Simulation summary

Al3GaPN3 (space group P63mc) | PET-MAD-S 1.6+D3(BJ) (machine-learned potential) | elastic modulus C44: 84.19 GPa | highest zone-center phonon frequency of the computed cell: 701.1 1/cm | E_mix (ref. Al3GaN4 and Al3GaP4, both P63mc): 182.4 meV/atom | Poisson's ratio (Voigt–Reuss–Hill average): 0.274 | empirical-model Hv: 13.49 GPa | longitudinal acoustic velocity (polycrystalline average): 8.816 km/s
Ta2W3Mo (space group Cmm2) | PBEsol | density of states N(E) averaged over approximately E_F ± 0.2 eV: 0.499 states/eV per atom
Ge7Sn (space group P3m1), In(Ge) (site 5 of 7), 14.3% In | rev-vdW-DF2 | theoretical gap between the highest occupied and lowest unoccupied levels: 0.000 eV
Al2Ge2O7 (space group C2/c) | PBE0@PBE | theoretical minimum direct energy gap: 6.263 eV
WVSe2S2, freestanding sheet | PBEsol (remark: doubtful) | work function Φ: 5.6 eV
TiSn2S6 (space group C2/m), sheet, 2 layers | PBE+D3(BJ) | electron affinity: 5.9 eV
InAlAsSb (space group R3m) | PBE | cell volume per atom: 30 A^3/atom
Cd2HgS2Te (11-20) (space group P3m1), 8.6 Å film | HSE03 | theoretical minimum direct energy gap: 1.734 eV
Cd3Ag2Hg10Te15 (space group P1), close pair | PBEsol (remark: doubtful: the reference from which the result counts may be unsound) | pair interaction energy (negative = attractive): 0.058 eV
CoAl (11-20) (space group R-3m), 8.0 Å film | PBEsol | work function Φ: 4.2 eV
Hf3CN2 (1 1 0) (space group I4/mmm), 11.4 Å film | rev-vdW-DF2 | work function Φ: 2.9 eV
ScInO3 (0001) (space group R-3), 18.9 Å film | r2SCAN+rVV10 | electron affinity: 2.9 eV
Cs2CdF4 (0 0 1) (space group I4/mmm), 7.4 Å film | MACE-MPA-0+D3(BJ) (machine-learned potential) | surface energy: 0.3 J/m^2
SnGeSi2O8 (space group Cmm2), H substituting for O (next to 1 Ge, 1 Si and 1 Sn), 6.25% H | r2SCAN (remark: doubtful) | total spin magnetic moment of the cell: 0.497 Bohr magnetons | largest on-site spin moment: 0.144 Bohr magnetons
Al3BN4, sheet | LDA | ionization potential: 5.6 eV
MoN (10-10) (space group P63/mmc), 9.9 Å film | r2SCAN | density of states N(E) averaged over approximately E_F ± 0.2 eV: 0.492 states/eV per atom
TiSiO4 (space group P2) | MACE-MPA-0+D3(BJ) (machine-learned potential) | VRH shear modulus G: 21.36 GPa | isotropic Young's modulus in the Voigt–Reuss–Hill (VRH) scheme: 50.38 GPa
NbMnGe4 (space group C2/m), (100) surface, 4.2 Å film | PBE | surface energy: 0.9 J/m^2
YSc2InN4 (space group I-4m2), Zr substituting for Sc (site 2 of 2), 1 in 8 | PBE | a: 4.672 Å | c: 9.344 Å | mean dopant–neighbour distance over the 6 closest atoms: 2.268 Å | relative change in volume per atom: 0.492 %
Ni2B (space group I4/mcm) | PBEsol | density of states N(E) averaged over approximately E_F ± 0.2 eV: 0.626 states/eV per atom
Ga3AsP2O12 (space group C2) | PBEsol | electron band mass: 0.59 m0
C15 YIr2 (space group Fd-3m), Cu substituting for Ir, 1 in 16 | PBE (remark: doubtful: it includes the strain energy of another functional's geometry) | substitutional energy: 0.5 eV
HfTaSe4 (space group C2/m), freestanding sheet, 2 layers | LDA | work function Φ: 5.1 eV
B1 RbCl (0 0 1), 9.8 Å film | HSE06 | theoretical E_g: 6.0 eV; vs experiment: bulk RbCl (NaCl type, Fm-3m): band gap = 8.2 eV
TiNbC2 (space group R-3m), B(C), 1 in 14 | r2SCAN+rVV10 (remark: doubtful: it includes the strain energy of another functional's geometry) | substitutional energy: 0.6 eV
GeSi5N8 (space group I-4) | HSE06@PBE | theoretical largest eigenvalue gap in the neighborhood of the Fermi level: 5.157 eV | theoretical gap between the highest occupied and lowest unoccupied levels: 5.157 eV
SrCaPd2In (space group Cc) | BLYP | density of states N(E) averaged over approximately E_F ± 0.4 eV: 0.465 states/eV per atom
GaAlSbBi, (11-20)-cut slab, about 9 Å thick (on the ordered crystal's own axes), with P for the outermost Bi | PBE+D3(BJ) | ionization potential: 4.8 eV
MgCdZnO3 (space group P3m1), Bi(Mg), under -1% of biaxial strain in the (0001) plane, 1 in 4 | PET-OMat-S (machine-learned potential) | substitutional energy: 6.0 eV
Mo, neutral Mo(i), 32-atom cell | PBEsol | maximum displacement of a host atom from its unrelaxed position: 1.077 Å
TaTiRu2 (1 1 0) (space group P4/mmm), 8.8 Å film | PBE | surface energy: 2.2 J/m^2
AuCu, (110)-cut slab, about 10 Å thick, with Ti for the outermost Au | PBEsol | work function Φ: 4.0 eV